DFT results

compound, system, theory, remark, result
amorphous Ga-Zn mixed oxide with a molar Ga-to-Zn ratio of 1:5, "Zn atom (bonded to 4 O; 2.52 Å from the defect) at interstitial H (charge +1; as a hydroxyl; nearest metals Zn at 2.5 Å, Zn at 2.5 Å, Zn at 2.6 Å, Zn at 2.8 Å and Zn at 2.9 Å)", r2SCAN, such values missed their lab check; a learned potential made the glass; includes a lasting rearrangement of the glass, quadrupole coupling C_Q of ⁶⁷Zn 27.7 MHz; field-gradient asymmetry η 0.59
amorphous In-Zn mixed oxide with a molar In-to-Zn ratio of 2:1, "Zn atom (bonded to 4 O; 2.43 Å from the defect) at interstitial H (charge +1; as a hydroxyl; nearest metals Zn at 2.4 Å, In at 2.6 Å, In at 2.7 Å, In at 2.7 Å and Zn at 3.0 Å)", LAK on r2SCAN geometries, such values missed their lab check; a learned potential made the glass; includes a lasting rearrangement of the glass, quadrupole coupling C_Q of ⁶⁷Zn -14.8 MHz
amorphous In-Zn oxide (In:Zn = 1:2), "Zn atom (bonded to 4 O at 1.94 to 2.08 Å), defect-free, quenched sample 5", r2SCAN with semicore states, such values missed their lab check; a learned potential made the glass, quadrupole coupling C_Q of ⁶⁷Zn 21.9 MHz
amorphous In-Zn mixed oxide with a molar In-to-Zn ratio of 1:5, "Zn atom (bonded to 5 O; to 4 O without the defect; 3.73 Å from the defect) at interstitial H (charge +1; as a hydroxyl; nearest metals Zn at 2.3 Å, Zn at 2.4 Å, Zn at 2.5 Å, Zn at 2.5 Å and Zn at 2.8 Å)", HSE06 on r2SCAN geometries, such values missed their lab check; a learned potential made the glass, quadrupole coupling C_Q of ⁶⁷Zn -24.6 MHz
amorphous Ga-Zn mixed oxide with a molar Ga-to-Zn ratio of 1:2, "Zn atom (bonded to 5 O; to 4 O without the defect; 2.41 Å from the defect) at an O vacancy holding two H (charge +2; as one H on metal and a hydroxyl; the missing O was bonded to 4 Zn; nearest metals Zn at 1.8 Å, Zn at 1.9 Å, Zn at 2.1 Å, Zn at 2.4 Å and Zn at 3.4 Å)", HSE06 on r2SCAN geometries, such values missed their lab check; a learned potential made the glass, quadrupole coupling C_Q of ⁶⁷Zn -15.9 MHz
amorphous In-Zn mixed oxide with a molar In-to-Zn ratio of 1:3, "Zn atom (bonded to 4 O; 3.91 Å from the defect) at interstitial H (charge +1; as a hydroxyl; nearest metals Zn at 2.3 Å, Zn at 2.4 Å, In at 2.7 Å, Zn at 2.9 Å and Zn at 3.2 Å)", r2SCAN, such values missed their lab check; a learned potential made the glass; includes a lasting rearrangement of the glass, quadrupole coupling C_Q of ⁶⁷Zn 16.9 MHz; field-gradient asymmetry η 0.25
amorphous InGaZnO_x (In/Ga/Zn molar ratio 1/3/6), "Zn atom (bonded to 4 O; 3.63 Å from the defect) at an O vacancy (charge 0; the missing O was bonded to 4 Zn; nearest metals Zn at 1.6 Å, Zn at 1.8 Å, Zn at 1.8 Å, Zn at 2.9 Å and Zn at 3.1 Å)", HSE06 on r2SCAN geometries, such values missed their lab check; a learned potential made the glass, quadrupole coupling C_Q of ⁶⁷Zn -29.1 MHz
amorphous In-Ga-Zn oxide (In:Ga:Zn = 5:1:6), "Zn atom (bonded to 3 O and 1 H; to 4 O without the defect; 1.98 Å from the defect) at an O vacancy holding two H (charge +2; as one H on metal and a hydroxyl; the missing O was bonded to 4 Zn; nearest metals Zn at 1.9 Å, Zn at 1.9 Å, Zn at 2.0 Å, Zn at 2.0 Å and Ga at 3.6 Å)", LAK on r2SCAN geometries, such values missed their lab check; a learned potential made the glass, quadrupole coupling C_Q of ⁶⁷Zn 31.5 MHz